Calculated properties

Compound & Functional & Result \\
\hline
Pm-3m SrZrO3(110) on Fm-3m Li2O(111) & r2SCAN+rVV10 & W$_{sep}$ 0.84 J/m2; shortest distance across the interface 1.82 Å; interface dipole potential 1.42 eV \\
C2/c SrSiO$_{3}$(10$\bar{1}$) grown on Fm$\bar{3}$m CaO(100) & r2SCAN+rVV10 & W$_{sep}$ 0.56 J/m2; shortest distance across the interface 2.26 Å; interface dipole potential 0.77 eV \\
Pm-3m ZrRh3(111) on P63/mmc Ti3SiC2(0001) & r2SCAN+rVV10 & W$_{sep}$ 5.15 J/m2; shortest distance across the interface 2.34 Å; work function difference (ZrRh$_{3}$ minus Ti$_{3}$SiC$_{2}$) -0.31 eV \\
Mg(0001) on top of Nb-terminated NbB$_{2}$(0001) (aluminium diboride structure) & r2SCAN+rVV10 & W$_{sep}$ 3.03 J/m2; adhesion work (no more than twice the surface energy of the metal) 1.33 J/m2; contact angle 0 degrees; interfacial spacing d 2.44 Å \\
I4/mcm Co2B(101) on P-6m2 MoC(10-10) & r2SCAN+rVV10 & W$_{sep}$ 4.80 J/m2; shortest distance across the interface 1.62 Å; work function difference (Co$_{2}$B minus MoC) -0.85 eV \\
P42/nmc HfO2(100) on R3m BaTiO3(11-20) & r2SCAN+rVV10 & W$_{sep}$ 1.72 J/m2; shortest distance across the interface 1.97 Å; interface dipole potential 0.31 eV \\
Fm$\bar{3}$m YN(100) grown on R$\bar{3}$c Fe$_{2}$O$_{3}$(10$\bar{1}$1) & r2SCAN+rVV10 & W$_{sep}$ 1.65 J/m2; shortest distance across the interface 1.94 Å; interface dipole potential -1.83 eV \\
Pmc2$_{1}$ AlInN$_{2}$(010) [wurtzite (10-10)] grown on I4$_{1}$/amd TaBO$_{4}$(100) & r2SCAN+rVV10 & W$_{sep}$ 1.02 J/m2; shortest distance across the interface 1.94 Å; interface dipole potential -1.16 eV \\
Fd$\bar{3}$m Ge(110) grown on Pnma MoO$_{3}$(100) & r2SCAN+rVV10 & W$_{sep}$ 0.75 J/m2; shortest distance across the interface 1.83 Å; interface dipole potential -1.85 eV \\
Ia$\bar{3}$ Lu$_{2}$O$_{3}$(100) grown on Pnma SrGd$_{2}$O$_{4}$(001) & r2SCAN+rVV10 & W$_{sep}$ 1.84 J/m2; shortest distance across the interface 2.05 Å; interface dipole potential -0.51 eV \\
P6$_{3}$/mmc Na$_{3}$Sb(0001) grown on Pnma MoO$_{3}$(100) & r2SCAN+rVV10 & W$_{sep}$ 1.00 J/m2; shortest distance across the interface 2.30 Å; interface dipole potential -3.63 eV \\
P6$_{3}$/mmc WSe$_{2}$(0001) grown on C2/c BiO$_{2}$(100) & r2SCAN+rVV10 & W$_{sep}$ 0.25 J/m2; shortest distance across the interface 3.47 Å; interface dipole potential 0.01 eV \\